Calculated properties

| formula | space group | theory | calculated direct QP gap (G₀W₀+SOC) [eV] | calculated E_g,dir − E_g (G0W0+SOC) [eV] |
|---|---|---|---|---|
| triclinic HfZr₃O₈ | P1 | G0W0 from r2SCAN (with r2SCAN's spin-orbit coupling added) | 6.11 | 0.24 |
| tetragonal B₂AsP | I4̄2d | G0W0 from r2SCAN (with r2SCAN's spin-orbit coupling added) | 2.21 | 0.20 |
| orthorhombic Cs₂CdS₂ | Ibam | G0W0 from r2SCAN (with r2SCAN's spin-orbit coupling added) | 4.10 | 0.01 |
| monoclinic HfTeO₅ | Cc | G0W0 from r2SCAN (with r2SCAN's spin-orbit coupling added) | 3.60 | 0.03 |
| monoclinic Mg₂HgSe₃ | Cc | G0W0 from r2SCAN (with r2SCAN's spin-orbit coupling added) | 2.55 | 0.00 |
| triclinic Ba₃Al₃N₅ | P1̄ | G0W0 from r2SCAN (with r2SCAN's spin-orbit coupling added) | 3.12 | 0.08 |
| Mg3MoO6 | R3 | G0W0 from r2SCAN (with r2SCAN's spin-orbit coupling added) | 4.64 | 0.16 |
| rhombohedral SrPb₃S₄ | R3̄m | G0W0 from r2SCAN (with r2SCAN's spin-orbit coupling added) | 1.19 | 0.00 |
| NaIn3As2Se2 | P-4m2 | G0W0 from r2SCAN (with r2SCAN's spin-orbit coupling added) | 1.20 | 0.00 |
| monoclinic Mg₂ZnTe₃ | Cc | G0W0 from r2SCAN (with r2SCAN's spin-orbit coupling added) | 3.28 | 0.00 |
| BiNbO4 | Pnna | G0W0 from r2SCAN (with r2SCAN's spin-orbit coupling added) | 4.38 | 0.06 |
| CdZnTe2 | P-4m2 | G0W0 from r2SCAN (with r2SCAN's spin-orbit coupling added) | 1.80 | 0.00 |
| orthorhombic CaAgAsO₄ | Pnma | G0W0 from r2SCAN (with r2SCAN's spin-orbit coupling added) | 4.16 | 0.07 |
| Ca4Al6O12Te | I-43m | G0W0 from r2SCAN (with r2SCAN's spin-orbit coupling added) | 5.30 | 0.00 |
| monoclinic MgSbF₅ | C2/c | G0W0 from r2SCAN (with r2SCAN's spin-orbit coupling added) | 8.06 | 0.02 |
| calcite-type GaBO₃ | - | G0W0 from r2SCAN (with r2SCAN's spin-orbit coupling added) | 7.37 | 0.00 |
| tetragonal LiIn₃As₂S₂ | P4̄m2 | G0W0 from r2SCAN (with r2SCAN's spin-orbit coupling added) | 1.24 | 0.00 |
| BaRh2Ge4S6 | Pbca | G0W0 from r2SCAN (with r2SCAN's spin-orbit coupling added) | 2.11 | 0.00 |
| orthorhombic GeS | - | G0W0 from r2SCAN (with r2SCAN's spin-orbit coupling added) | 1.82 | 0.00 |
| tetragonal MgZrN₂ | I4₁/amd | G0W0 from r2SCAN (with r2SCAN's spin-orbit coupling added) | 1.64 | 0.00 |
| rhombohedral BiAl(BO₃)₂ | R3̄ | G0W0 from r2SCAN (with r2SCAN's spin-orbit coupling added) | 5.47 | 0.19 |
| Mg3ZnO4 | R-3m | G0W0 from r2SCAN (with r2SCAN's spin-orbit coupling added) | 6.26 | 0.05 |
| Mg3HgSe4 | P-43m | G0W0 from r2SCAN (with r2SCAN's spin-orbit coupling added) | 2.83 | 0.00 |
| monoclinic Ag₂HgSiTeSe₃ | Cm | G0W0 from r2SCAN (with r2SCAN's spin-orbit coupling added) | 0.86 | 0.00 |